Simulation summary

Q: What does RPBE on rescaled r²SCAN geometries give for a freestanding (110) thin film (t = 1.19 nm) of ScAl (#221) (5-atomic-layer-thick film) (remark: not checked against measurements)?
A: The excess energy with respect to bulk at 0 K is 0.241 eV/atom and the excess energy normalized by the nominal surface area at 0 K is 1.17 J/m2.

Task: estimate the r²SCAN with half a core hole result for an O atom (neighbours In at 2.12 Å (which has 6 O), In at 2.24 Å (6 O), In at 2.24 Å (6 O), Zn at 2.48 Å (5 O)) in amorphous In-Ga-Zn oxide (In:Ga:Zn = 5:1:3) (defect-free, quenched sample 6, 1 eV broadening, energy scale calibrated to ZnO's measured peak) (remark: not checked against measurements; a learned potential made the glass).
Answer: O K-edge σ_abs at peak 1 of 4 1.27 Mb, X-ray absorption cross-section σ at the 2nd of 4 O K-edge peaks 0.80 Mb, peak absorption cross section σ_peak at the oxygen K edge (3rd peak out of 4) 0.80 Mb and O K-edge XAS peak cross-section (peak 4 of 4) 0.43 Mb

Task: estimate the harmonic transition-state theory on rev-vdW-DF2 result for the reaction HCOOH* → CHOH* + O* on Ir(100) (remark: this method missed its lab check on barriers).
Answer: log10(k_1/s⁻¹), forward step, T = 200 °C 5.9, log10(k_1/s⁻¹), forward step, T = 300 °C 6.9, log10(k_1/s⁻¹), forward step, T = 400 °C 7.6, lg(k_rev/s⁻¹) at 300 °C, site-normalised, unit coverages 6.0 and log10 of the reactive sticking probability at 300 °C -2.4

Task: estimate the RPBE//rev-vdW-DF2 result for the reaction Ni(tmeda)(CH3)Cl* → Ni(tmeda)Cl* + CH3* on Ni(111) (tmeda: tetramethylethylenediamine) (remark: the barrier may be far too high, as the path may not begin at the reactant's lowest pose; the saddle is mainly another motion than the bond's breaking; further bonds break past the saddle).
Answer: intrinsic activation energy of the surface step, from the adsorbed reactant 0.69 eV

Task: estimate the DD-PBE0 on HSE06 geometries result for Ta at the Sn position neighboring Ga at the Sn position (TaSn–GaSn) in rutile tin dioxide (#136) (charge +1, spin 1/2, about Cs symmetry, nucleus: Sn with 6 O at 2.03 to 2.21 Å, 2.21 Å from the atom with the most spin) (remark: the isotropic part lacks core polarization).
Answer: isotropic ¹¹⁹Sn hyperfine coupling constant A_iso 99.3 MHz and ¹¹⁹Sn dipolar hyperfine coupling T (A∥ = a_iso + 2T) 5.87 MHz

Q: What does rev-vdW-DF2 give for CH2(ads) → CH(ads) + H(ads) on RhSi(011) (MnP structure, b < a < c), Si termination, Si precoverage 12.6 nm⁻² (supercell area of 1.58 nm²) (remark: not checked against measurements; the search may have missed a lower arrangement of the layer)?
A: The energy of reaction with all species adsorbed separately is -0.41 eV.

Q: What does r2SCAN meta-GGA give for an O atom (bonded to 1 In and 2 Ga; 3.71 Å from the defect) at an O vacancy with one H 3.7 Å away (charge -1; as H on metal; the missing O was bonded to 1 In and 2 Ga; the metals nearest to the vacant site are In at 1.5 Å, In at 2.0 Å, In at 2.4 Å, In at 3.3 Å and Ga at 3.3 Å) in non-crystalline In-Ga oxide of metal composition In:Ga = 1:1 (remark: not checked against measurements; a learned potential made the glass; it may ionize in a larger cell; metals trap two of the electrons, and in HSE06 such forms are almost never as stable as charge +1; without the cell's charged background, about 0.2 eV higher per unit of positive charge; with the core hole its sign may differ)?
A: The initial-state O 1s core-level binding energy shift relative to the O average in the defect-free film is 0.28 eV and the initial-state O 1s core-level binding energy shift relative to the same atom in the defect-free structure is -0.01 eV.

Q: What does r²SCAN+rVV10 give for a free-standing (011) film of 6 cation layers cut from polar orthorhombic (Pca21) ZrO2 (polar axis c, with 3 H2O taken up on each face and 1 × (H⁺ taken off on the positive face and H⁺ added on the negative face) per 38 Å² cell) (remark: not checked against measurements)?
A: The surface formation energy (mean of both faces, relative to the crystal and free H2O at 0 K) is -0.11 J/m2 and the E_form from bulk monoclinic P21/c and free molecular H2O at 0 K is -9.9 meV per cation.

Task: estimate the rev-vdW-DF2 result for the H adatom on Rh(211) at an initial EtCp coverage of 2.2 nm⁻² (supercell area of 1.78 nm²) (remark: this method missed its lab check on clean surfaces; the search may have missed a lower arrangement of the layer; the clean surface's cell may differ in width).
Answer: change in adsorption energy relative to the clean surface (positive = weaker binding) 0.06 eV

Task: estimate the ωB97M-V//ωB97X-D3(BJ) result for gaseous WBr2F3.
Answer: lowest-energy spin multiplicity 2

Task: estimate the HSE06 on r²SCAN geometries result for H-free amorphous silicon oxycarbide (9% C) with one extra Ag atom (E_F = E_g/2 above the VBM) (remark: not checked against measurements; the glass is a bond-switching model).
Answer: lowest-energy charge state 1 e

Q: What does DFT-LDA give for AlN with dual cation substitution by Mg (25%) and Sn (25%) in the layered-hexagonal (h-BN-type) phase, layers held planar (unstressed, disorder represented by a single Al24Mg12Sn12N48 quasirandom cell) (remark: not checked against measurements)?
A: The energy difference from the wurtzite phase, E − E_wurtzite is 180.4 meV per formula unit.